Simulation summary

Formula, Symmetry, Case, Functional, Remark, Result
CuMgBi, C2/m, -, DFT-PBEsol, -, electronic density of states near the Fermi level (within about 0.2 eV) 0.334 states/eV per atom
LuHOSe, P21/m, -, MACE-MPA-0+D3(BJ) (machine-learned potential), -, formation energy -2.13 eV atom⁻¹
In4Al3P6Bi, Cm, -, DFT-PBEsol, -, calculated Eg 0.48 eV
Ag8Al, I4/mmm, -3% biaxial strain in the (110) plane, DFT-r2SCAN, doubtful, strain energy Es 9.618 meV/atom
GaAl7N8, Cmmm, +1% biaxial strain in the (001) plane, DFT-r2SCAN, without LO-TO splitting, highest phonon wavenumber at q = 0 (without LO–TO splitting) 778 cm^-1
NaLi2SbBr6, R-3, on the lattice of NaLi2AsBr6, DFT-r2SCAN, -, minimum optical phonon frequency ω_min at the Γ point (imaginary modes negative) 56.42 cm^-1; average electronic part of the relative permittivity 3.823; n∞ (orientational average) 1.955; refractive index difference ne − no -0.184
TiNbVW, F-43m, -, OFR2, -, average volume per atom 15.7 Å³/atom
SnPb4S2Te3, Cm, -, DFT-PBEsol, -, ρ_calc 7.813 g/cm3; mean nearest-neighbour distance 3.054 Å; a-axis length 7.582 Å; cell length b 4.379 Å; lattice constant c 18.03 Å; β angle of the conventional unit cell 98.07 deg
ZrZn5Ga, P4/mmm, -, DFT-r2SCAN, -, electronic density of states near the Fermi level (within about 0.2 eV) 0.505 states/eV per atom
TiIrPtAu, Pmmm, -, LAK, -, electronic density of states near the Fermi level (within about 0.2 eV) 0.318 states/eV per atom; ⟨vF⟩ 3.306 10⁵ m/s
ZrFeIrIn, F-43m, on the lattice of TiFeIrIn, SOGGA, -, minimum optical phonon frequency ω_min at the Γ point (imaginary modes negative) 210.5 cm^-1
Al5P2As2Sb, R3m, -, DFT-HSE06, -, formation energy -0.56 eV atom⁻¹
YPdCd4, F-43m, on the lattice of YPdAu4, r2SCAN-L, -, calculated Eg 0.00 eV
Hf2PdAu, Fm-3m, -, DFT-HSE06, -, formation energy -0.53 eV atom⁻¹
MgHg5Se4Te2, P31m, -, DFT-PBEsol, without LO-TO splitting, highest phonon wavenumber at q = 0 (without LO–TO splitting) 250 cm^-1
Ba3SiSe2S2O, Cm, -, DFT-r2SCAN, -, average volume per atom 29.5 Å³/atom